Calculated properties

[DFT-PBEsol] Li2GeI4 (C2/m, #12): shear modulus (Hill average) = 8.62 GPa, Young's modulus (Hill average) = 22.60 GPa, Poisson's ratio (Hill average) = 0.311, longitudinal speed of sound in a polycrystal = 2.588 km/s, transverse speed of sound in a polycrystal = 1.354 km/s
[DFT-HSE06] MoWO6 (P-1, #2): shear modulus (Hill average) = 32.59 GPa, Young's modulus (Hill average) = 79.19 GPa, highest zone-centre vibration of the computed cell = 1090 cm⁻¹, energy of mixing from WO3 and MoO3 in the P21/c structure = 7.837 meV/atom, Poisson's ratio (Hill average) = 0.215, longitudinal speed of sound in a polycrystal = 3.973 km/s
[PET-MAD-S 1.6 (machine-learned potential)] Cs2K2BeAs2 (R-3m, #166): shear modulus (Hill average) = 5.30 GPa, Young's modulus (Hill average) = 14.30 GPa, elastic constant C11 = 27.78 GPa, elastic constant C12 = 10.73 GPa, elastic constant C13 = 8.67 GPa, elastic constant C33 = 30.96 GPa
[PET-MAD-S 1.6 (machine-learned potential)] RbKCd2Cl4Br2 (I4/mmm, #139): shear modulus (Hill average) = 14.55 GPa, Young's modulus (Hill average) = 38.04 GPa, highest zone-centre vibration of the computed cell = 278.7 cm⁻¹, Poisson's ratio (Hill average) = 0.307, longitudinal speed of sound in a polycrystal = 3.795 km/s, transverse speed of sound in a polycrystal = 2.001 km/s
[PET-OMAD-S (machine-learned potential)] MoB2 (Pmmn, #59): shear modulus (Hill average) = 174.8 GPa, Young's modulus (Hill average) = 431.8 GPa, Poisson's ratio (Hill average) = 0.235, longitudinal speed of sound in a polycrystal = 8.511 km/s, transverse speed of sound in a polycrystal = 5.010 km/s, elastic Debye temperature = 784.9 K; vs measured: MoB2 (phase not stated): Young's modulus 569 GPa, Debye temperature 534 K (calorimetric, low temperature, acoustic modes only convention, low-temperature heat capacity)
[PET-OMAD-S+D3(BJ) (machine-learned potential)] CsKNa2Se2 (P4mm, #99): shear modulus (Hill average) = 10.63 GPa, Young's modulus (Hill average) = 27.78 GPa, elastic constant C11 = 41.45 GPa, elastic constant C12 = 9.98 GPa, elastic constant C13 = 19.39 GPa, elastic constant C33 = 35.32 GPa
[PET-OMat-S (machine-learned potential)] DyCoSi (P4/nmm, #129): shear modulus (Hill average) = 56.57 GPa, Young's modulus (Hill average) = 140.4 GPa, elastic constant C11 = 179.9 GPa, elastic constant C12 = 48.07 GPa, elastic constant C13 = 66.08 GPa, elastic constant C33 = 108.3 GPa
[PET-OMAD-S (machine-learned potential)] Y2CuIn (Fm-3m): shear modulus (Hill average) = 25.77 GPa, Young's modulus (Hill average) = 68.16 GPa, elastic constant C11 = 86.94 GPa, elastic constant C12 = 52.51 GPa, elastic constant C44 = 33.77 GPa, Poisson's ratio (Hill average) = 0.323
[EAM (force field)] Ti4Al3 (P6/mmm, #191) (remark: doubtful: it relaxed to a cell whose proportions differ from the given one's by over 8%): shear modulus (Hill average) = 43.84 GPa, Young's modulus (Hill average) = 117.5 GPa, elastic constant C11 = 189.2 GPa, elastic constant C12 = 86.63 GPa, elastic constant C13 = 83.01 GPa, elastic constant C33 = 220.0 GPa
[SevenNet-l3i5+D3(BJ) (machine-learned potential)] ScGaAl2N4 (Cm, #8): shear modulus (Hill average) = 76.23 GPa, Young's modulus (Hill average) = 200.2 GPa, Poisson's ratio (Hill average) = 0.314, longitudinal speed of sound in a polycrystal = 8.365 km/s, transverse speed of sound in a polycrystal = 4.360 km/s, elastic Debye temperature = 641.1 K
[PET-OMat-S (machine-learned potential)] Pd4SiGe (Imma, #74): shear modulus (Hill average) = 32.80 GPa, Young's modulus (Hill average) = 91.85 GPa, highest zone-centre vibration of the computed cell = 376.8 cm⁻¹, energy of mixing from Pd2Si and Pd2Ge in the P4/nmm structure = 4.823 meV/atom, Poisson's ratio (Hill average) = 0.400, longitudinal speed of sound in a polycrystal = 4.560 km/s
[PET-OMAD-S (machine-learned potential)] Cs2TlCl5 (I4mm, #107): shear modulus (Hill average) = 2.39 GPa, Young's modulus (Hill average) = 6.65 GPa, elastic constant C11 = 14.43 GPa, elastic constant C12 = 7.18 GPa, elastic constant C13 = 8.17 GPa, elastic constant C33 = 14.28 GPa
[MACE-MPA-0 (machine-learned potential)] Mo3Ni (Cmmm, #65): shear modulus (Hill average) = 87.44 GPa, Young's modulus (Hill average) = 237.1 GPa, Poisson's ratio (Hill average) = 0.356, longitudinal speed of sound in a polycrystal = 6.284 km/s, transverse speed of sound in a polycrystal = 2.974 km/s, elastic Debye temperature = 408.1 K
[PET-MAD-S 1.6 (machine-learned potential)] Cs2Mg2AsSb (P4mm, #99): shear modulus (Hill average) = 15.16 GPa, Young's modulus (Hill average) = 36.41 GPa, elastic constant C11 = 49.47 GPa, elastic constant C12 = 4.19 GPa, elastic constant C13 = 12.67 GPa, elastic constant C33 = 27.67 GPa
[DFT-r2SCAN] CSi5 (P2/m, #10): shear modulus (Hill average) = 77.57 GPa, Young's modulus (Hill average) = 188.8 GPa, Poisson's ratio (Hill average) = 0.217, Vickers hardness (empirical estimate) = 11.71 GPa, longitudinal speed of sound in a polycrystal = 9.175 km/s, transverse speed of sound in a polycrystal = 5.514 km/s
[DFT-PBEsol] CdPbSTe (Pmm2, #25): shear modulus (Hill average) = 18.70 GPa, Young's modulus (Hill average) = 47.52 GPa, Poisson's ratio (Hill average) = 0.270, longitudinal speed of sound in a polycrystal = 2.939 km/s, transverse speed of sound in a polycrystal = 1.649 km/s, elastic Debye temperature = 178.0 K